Calculated properties

collision-limit rate theory on CCSD(T)//ωB97X-D3(BJ) predicts that the ligand redistribution MoO₂Br₂(g) + BH₃(g) → MoH(O)₂Br(g) + BH₂Br(g) (remark: not checked against measurements; no saddle was found, and the real rate may be far lower) has a log10 rate constant (upper bound, cm3 molecule-1 s-1, 100 °C, high-P limit) of -14.9, a log10 rate constant (upper bound, cm3 molecule-1 s-1, 200 °C, high-P limit) of -13.4, a log10 rate constant (upper bound, cm3 molecule-1 s-1, 300 °C, high-P limit) of -12.4 and a log10 rate constant (upper bound, cm3 molecule-1 s-1, 400 °C, high-P limit) of -11.7.
collision theory for hard spheres 5 Å across gives the gas-phase ligand exchange TaBr5 + Al(C2H5)3 → Ta(C2H5)Br4 + Al(C2H5)2Br (remark: not checked against measurements; no saddle was found, and the real rate may be far lower; one step's saddle wasn't found in DFT) a log10 rate constant (upper bound, cm3 molecule-1 s-1, 100 °C, high-P limit) of -9.6, a log10 rate constant (upper bound, cm3 molecule-1 s-1, 200 °C, high-P limit) of -9.6, a log10 rate constant (upper bound, cm3 molecule-1 s-1, 300 °C, high-P limit) of -9.6 and a log10 rate constant (upper bound, cm3 molecule-1 s-1, 400 °C, high-P limit) of -9.5.
collision theory for hard spheres 5 Å across predicts that the gas-phase oxidative addition Rh(hfac)(CO) + SiH4 → RhH(SiH3)(hfac)(CO) (hfac: hexafluoroacetylacetonate) (remark: not checked against measurements; no saddle was found, and the real rate may be far lower; may be far slower at low pressure) has a log10 rate constant (upper bound, cm3 molecule-1 s-1, 100 °C, high-P limit) of -9.4, a log10 rate constant (upper bound, cm3 molecule-1 s-1, 200 °C, high-P limit) of -9.3, a log10 rate constant (upper bound, cm3 molecule-1 s-1, 300 °C, high-P limit) of -9.3 and a log10 rate constant (upper bound, cm3 molecule-1 s-1, 400 °C, high-P limit) of -9.3.
collision-limit rate theory on ωB97M-V//ωB97X-D3(BJ) gives the ligand redistribution MoI₄(g) + Al(CH₃)₂Cl(g) → MoClI₃(g) + Al(CH₃)₂I(g) (remark: not checked against measurements; no saddle was found, and the real rate may be far lower) a log10 rate constant (upper bound, cm3 molecule-1 s-1, 100 °C, high-P limit) of -11.3, a log10 rate constant (upper bound, cm3 molecule-1 s-1, 200 °C, high-P limit) of -10.8, a log10 rate constant (upper bound, cm3 molecule-1 s-1, 300 °C, high-P limit) of -10.4 and a log10 rate constant (upper bound, cm3 molecule-1 s-1, 400 °C, high-P limit) of -10.1.
collision-limit rate theory on PBE0-D3(BJ)//ωB97X-D3(BJ) gives the gas-phase ligand exchange TiBr4 + BH3 → TiHBr3 + BH2Br (remark: not checked against measurements; no saddle was found, and the real rate may be far lower) a log10 rate constant (upper bound, cm3 molecule-1 s-1, 100 °C, high-P limit) of -19.6, a log10 rate constant (upper bound, cm3 molecule-1 s-1, 200 °C, high-P limit) of -17.0, a log10 rate constant (upper bound, cm3 molecule-1 s-1, 300 °C, high-P limit) of -15.3 and a log10 rate constant (upper bound, cm3 molecule-1 s-1, 400 °C, high-P limit) of -14.1.
collision-limit rate theory on PW6B95-D3(BJ)//ωB97X-D3(BJ) predicts that the ligand redistribution CuI(g) + AlCl₃(g) → CuCl(g) + AlCl₂I(g) (remark: not checked against measurements; no saddle was found, and the real rate may be far lower; the pair may be trapped as a complex) has a log10 rate constant (upper bound, cm3 molecule-1 s-1, 100 °C, high-P limit) of -16.9, a log10 rate constant (upper bound, cm3 molecule-1 s-1, 200 °C, high-P limit) of -15.2, a log10 rate constant (upper bound, cm3 molecule-1 s-1, 300 °C, high-P limit) of -14.1 and a log10 rate constant (upper bound, cm3 molecule-1 s-1, 400 °C, high-P limit) of -13.3.
collision-limit rate theory on PW6B95-D3(BJ)//ωB97X-D3(BJ) gives the gas-phase protolysis ScCl3 + (CH3)2NNH2 → Sc(CH3N(CH3)NH)Cl2 + HCl (remark: the same calculation in ωB97M-V missed its lab check on rates; no saddle was found, and the real rate may be far lower; the pair may be trapped as a complex) a log10 rate constant (upper bound, cm3 molecule-1 s-1, 100 °C, high-P limit) of -12.4, a log10 rate constant (upper bound, cm3 molecule-1 s-1, 200 °C, high-P limit) of -12.0, a log10 rate constant (upper bound, cm3 molecule-1 s-1, 300 °C, high-P limit) of -11.7 and a log10 rate constant (upper bound, cm3 molecule-1 s-1, 400 °C, high-P limit) of -11.5.
collision-limit rate theory on PW6B95-D3(BJ)//ωB97X-D3(BJ) predicts that the ligand redistribution TaF₅(g) + AlI₃(g) → TaF₄I(g) + AlFI₂(g) (remark: not checked against measurements; no saddle was found, and the real rate may be far lower) has a log10 rate constant (upper bound, cm3 molecule-1 s-1, 100 °C, high-P limit) of -10.7, a log10 rate constant (upper bound, cm3 molecule-1 s-1, 200 °C, high-P limit) of -10.3, a log10 rate constant (upper bound, cm3 molecule-1 s-1, 300 °C, high-P limit) of -10.0 and a log10 rate constant (upper bound, cm3 molecule-1 s-1, 400 °C, high-P limit) of -9.9.
collision theory for hard spheres 5 Å across gives the ligand redistribution MoO₂F₂(g) + AlI₃(g) → MoO₂FI(g) + AlFI₂(g) (remark: not checked against measurements; no saddle was found, and the real rate may be far lower; one step's saddle wasn't found in DFT) a log10 rate constant (upper bound, cm3 molecule-1 s-1, 100 °C, high-P limit) of -9.7, a log10 rate constant (upper bound, cm3 molecule-1 s-1, 200 °C, high-P limit) of -9.6, a log10 rate constant (upper bound, cm3 molecule-1 s-1, 300 °C, high-P limit) of -9.6 and a log10 rate constant (upper bound, cm3 molecule-1 s-1, 400 °C, high-P limit) of -9.6.
collision-limit rate theory on ωB97M-V//ωB97X-D3(BJ) gives the gas-phase reaction MoO2Br2 + Si(OSiH3)3 → MoOBr2 + Si(O)(OSiH3)3 (second reactant: a molecular model of an E′ centre, which is a threefold Si with an unpaired electron; surface modeled: silica) (remark: not checked against measurements; no saddle was found, and the real rate may be far lower; the pair has a much lower bound form, so the molecule may stay on the site instead; the pair may be trapped as a complex) a log10 rate constant (upper bound, cm3 molecule-1 s-1, 100 °C, high-P limit) of -15.8, a log10 rate constant (upper bound, cm3 molecule-1 s-1, 200 °C, high-P limit) of -14.2, a log10 rate constant (upper bound, cm3 molecule-1 s-1, 300 °C, high-P limit) of -13.1 and a log10 rate constant (upper bound, cm3 molecule-1 s-1, 400 °C, high-P limit) of -12.4.
collision-limit rate theory on PBE0-D3(BJ)//ωB97X-D3(BJ) predicts that the gas-phase protolysis Cu(acac)2 + CH3OH → Cu(CH3O)(acac) + Hacac (Hacac: acetylacetone (enol), acac: acetylacetonate) (remark: the same calculation in ωB97M-V missed its lab check on rates; no saddle was found, and the real rate may be far lower) has a log10 rate constant (upper bound, cm3 molecule-1 s-1, 100 °C, high-P limit) of -20.9, a log10 rate constant (upper bound, cm3 molecule-1 s-1, 200 °C, high-P limit) of -18.0, a log10 rate constant (upper bound, cm3 molecule-1 s-1, 300 °C, high-P limit) of -16.1 and a log10 rate constant (upper bound, cm3 molecule-1 s-1, 400 °C, high-P limit) of -14.7.
collision-limit rate theory on CCSD(T)//ωB97X-D3(BJ) predicts that the vapor-phase conversion of AlF₃ to Al(N(CH₃)₂)F₂ by protonolysis with HN(CH₃)₂ (byproduct HF) (remark: the same calculation in ωB97M-V missed its lab check on rates; no saddle was found, and the real rate may be far lower; the pair may be trapped as a complex) has a log10 rate constant (upper bound, cm3 molecule-1 s-1, 100 °C, high-P limit) of -21.4, a log10 rate constant (upper bound, cm3 molecule-1 s-1, 200 °C, high-P limit) of -19.0, a log10 rate constant (upper bound, cm3 molecule-1 s-1, 300 °C, high-P limit) of -17.4 and a log10 rate constant (upper bound, cm3 molecule-1 s-1, 400 °C, high-P limit) of -16.2.
collision-limit rate theory on PW6B95-D3(BJ)//ωB97X-D3(BJ) predicts that the gas-phase ligand exchange YCl3 + Si2H6 → YHCl2 + SiH3SiH2Cl (remark: not checked against measurements; no saddle was found, and the real rate may be far lower) has a log10 rate constant (upper bound, cm3 molecule-1 s-1, 100 °C, high-P limit) of -28.7, a log10 rate constant (upper bound, cm3 molecule-1 s-1, 200 °C, high-P limit) of -24.3, a log10 rate constant (upper bound, cm3 molecule-1 s-1, 300 °C, high-P limit) of -21.3 and a log10 rate constant (upper bound, cm3 molecule-1 s-1, 400 °C, high-P limit) of -19.3.
collision-limit rate theory on PBE0-D3(BJ)//ωB97X-D3(BJ) predicts that the gas-phase ligand exchange HfCl4 + AlH3 → HfHCl3 + AlH2Cl (remark: not checked against measurements; no saddle was found, and the real rate may be far lower) has a log10 rate constant (upper bound, cm3 molecule-1 s-1, 100 °C, high-P limit) of -13.2, a log10 rate constant (upper bound, cm3 molecule-1 s-1, 200 °C, high-P limit) of -12.0, a log10 rate constant (upper bound, cm3 molecule-1 s-1, 300 °C, high-P limit) of -11.2 and a log10 rate constant (upper bound, cm3 molecule-1 s-1, 400 °C, high-P limit) of -10.7.
collision-limit rate theory on PBE0-D3(BJ)//ωB97X-D3(BJ) predicts that the ligand redistribution NbBr₅(g) + Al(CH₃)₂Cl(g) → NbBr₄Cl(g) + Al(CH₃)₂Br(g) (remark: not checked against measurements; no saddle was found, and the real rate may be far lower) has a log10 rate constant (upper bound, cm3 molecule-1 s-1, 100 °C, high-P limit) of -9.9, a log10 rate constant (upper bound, cm3 molecule-1 s-1, 200 °C, high-P limit) of -9.8, a log10 rate constant (upper bound, cm3 molecule-1 s-1, 300 °C, high-P limit) of -9.7 and a log10 rate constant (upper bound, cm3 molecule-1 s-1, 400 °C, high-P limit) of -9.7.
collision theory for hard spheres 5 Å across gives the ligand redistribution WCl₅(g) + AlH₃(g) → WHCl₄(g) + AlH₂Cl(g) (remark: not checked against measurements; no saddle was found, and the real rate may be far lower; the pair may be trapped as a complex) a log10 rate constant (upper bound, cm3 molecule-1 s-1, 100 °C, high-P limit) of -9.4, a log10 rate constant (upper bound, cm3 molecule-1 s-1, 200 °C, high-P limit) of -9.3, a log10 rate constant (upper bound, cm3 molecule-1 s-1, 300 °C, high-P limit) of -9.3 and a log10 rate constant (upper bound, cm3 molecule-1 s-1, 400 °C, high-P limit) of -9.2.
collision-limit rate theory on CCSD(T)//ωB97X-D3(BJ) gives the gas-phase ligand exchange ZrF4 + Al(C2H5)3 → Zr(C2H5)F3 + Al(C2H5)2F (remark: not checked against measurements; no saddle was found, and the real rate may be far lower; the pair may be trapped as a complex) a log10 rate constant (upper bound, cm3 molecule-1 s-1, 100 °C, high-P limit) of -9.8, a log10 rate constant (upper bound, cm3 molecule-1 s-1, 200 °C, high-P limit) of -9.7, a log10 rate constant (upper bound, cm3 molecule-1 s-1, 300 °C, high-P limit) of -9.6 and a log10 rate constant (upper bound, cm3 molecule-1 s-1, 400 °C, high-P limit) of -9.5.
collision-limit rate theory on CCSD(T)//ωB97X-D3(BJ) gives the homogeneous gas-phase protolytic reaction between Al(CH₃)₂Cl and H₂O₂ producing Al(CH₃)₂(OOH) and HCl (remark: the same calculation in ωB97M-V missed its lab check on rates; no saddle was found, and the real rate may be far lower) a log10 rate constant (upper bound, cm3 molecule-1 s-1, 100 °C, high-P limit) of -12.3, a log10 rate constant (upper bound, cm3 molecule-1 s-1, 200 °C, high-P limit) of -11.8, a log10 rate constant (upper bound, cm3 molecule-1 s-1, 300 °C, high-P limit) of -11.5 and a log10 rate constant (upper bound, cm3 molecule-1 s-1, 400 °C, high-P limit) of -11.3.
collision-limit rate theory on PW6B95-D3(BJ)//ωB97X-D3(BJ) (ωB97X-V for some structures) predicts that the gas-phase protolysis Ni(acac)2 + N2H4 → Ni(NH2NH)(acac) + Hacac (Hacac: acetylacetone (enol), acac: acetylacetonate) (remark: the same calculation in ωB97M-V missed its lab check on rates; no saddle was found, and the real rate may be far lower; a ground state's spin is unsure; needs a change of spin, so may be far slower) has an upper bound on log10(k_∞/cm³ molecule⁻¹ s⁻¹) on the triplet surface at 100 °C of -19.5, an upper bound on log10(k_∞/cm³ molecule⁻¹ s⁻¹) on the triplet surface at 200 °C of -17.3, an upper bound on log10(k_∞/cm³ molecule⁻¹ s⁻¹) on the triplet surface at 300 °C of -15.8 and an upper bound on log10(k_∞/cm³ molecule⁻¹ s⁻¹) on the triplet surface at 400 °C of -14.8.
collision-limit rate theory on PBE0-D3(BJ)//ωB97X-D3(BJ) gives the ligand redistribution Al(CH₃)₂Cl(g) + AlH(CH₃)₂(g) → AlH(CH₃)Cl(g) + Al(CH₃)₃(g) (remark: not checked against measurements; no saddle was found, and the real rate may be far lower; the pair may be trapped as a complex) a log10 rate constant (upper bound, cm3 molecule-1 s-1, 100 °C, high-P limit) of -10.5, a log10 rate constant (upper bound, cm3 molecule-1 s-1, 200 °C, high-P limit) of -10.3, a log10 rate constant (upper bound, cm3 molecule-1 s-1, 300 °C, high-P limit) of -10.2 and a log10 rate constant (upper bound, cm3 molecule-1 s-1, 400 °C, high-P limit) of -10.1.
collision-limit rate theory on ωB97M-V//ωB97X-D3(BJ) gives the gas-phase abstraction SiH2(CH3)2 + Br → SiH(CH3)2 + HBr (remark: no saddle was found, and the real rate may be far lower) a log10 rate constant (upper bound, cm3 molecule-1 s-1, 100 °C, high-P limit) of -12.9, a log10 rate constant (upper bound, cm3 molecule-1 s-1, 200 °C, high-P limit) of -11.7, a log10 rate constant (upper bound, cm3 molecule-1 s-1, 300 °C, high-P limit) of -11.0 and a log10 rate constant (upper bound, cm3 molecule-1 s-1, 400 °C, high-P limit) of -10.4.
collision-limit rate theory on ωB97M-V//ωB97X-D3(BJ) predicts that the ligand redistribution NbCl₅(g) + BH₃(g) → NbHCl₄(g) + BH₂Cl(g) (remark: not checked against measurements; no saddle was found, and the real rate may be far lower) has a log10 rate constant (upper bound, cm3 molecule-1 s-1, 100 °C, high-P limit) of -9.2, a log10 rate constant (upper bound, cm3 molecule-1 s-1, 200 °C, high-P limit) of -9.2, a log10 rate constant (upper bound, cm3 molecule-1 s-1, 300 °C, high-P limit) of -9.1 and a log10 rate constant (upper bound, cm3 molecule-1 s-1, 400 °C, high-P limit) of -9.1.
collision-limit rate theory on PBE0-D3(BJ)//ωB97X-D3(BJ) predicts that gas-phase HI activation by Co(CO)₂(NO) through oxidative addition to yield CoHI(CO)₂(NO) (remark: the same calculation in ωB97M-V missed its lab check on rates; no saddle was found, and the real rate may be far lower; spin-contaminated; one step's saddle wasn't found in DFT; may be far slower at low pressure; the path may end in a higher isomer of the product) has a log10 rate constant (upper bound, cm3 molecule-1 s-1, 100 °C, high-P limit) of -9.6, a log10 rate constant (upper bound, cm3 molecule-1 s-1, 200 °C, high-P limit) of -9.5, a log10 rate constant (upper bound, cm3 molecule-1 s-1, 300 °C, high-P limit) of -9.6 and a log10 rate constant (upper bound, cm3 molecule-1 s-1, 400 °C, high-P limit) of -9.8.
collision-limit rate theory on PBE0-D3(BJ)//ωB97X-D3(BJ) gives the homogeneous gas-phase protolytic reaction between CoCl₂ and N₂H₄ producing Co(NH₂NH)Cl and HCl (remark: the same calculation in ωB97M-V missed its lab check on rates; no saddle was found, and the real rate may be far lower; the pair may be trapped as a complex) a log10 rate constant (upper bound, cm3 molecule-1 s-1, 100 °C, high-P limit) of -18.2, a log10 rate constant (upper bound, cm3 molecule-1 s-1, 200 °C, high-P limit) of -16.2, a log10 rate constant (upper bound, cm3 molecule-1 s-1, 300 °C, high-P limit) of -14.8 and a log10 rate constant (upper bound, cm3 molecule-1 s-1, 400 °C, high-P limit) of -13.8.